DFT results

Measurements on bulk ZnSe0.5Te0.5 (alloy, F-43m) find a band gap of 2.12 eV. Calculations on a Zn₂SeTe(112̄0) slab (P3m1, trigonal) (6.2 Å thick) with PBEsol+U yield a calculated min. direct gap of 2.298 eV.

Calculations on a TaNbSe₈(100) slab (P422, tetragonal) (5.9 Å thick) with SevenNet-l3i5 (machine-learned potential) yield a surface energy of -0.08 J m⁻².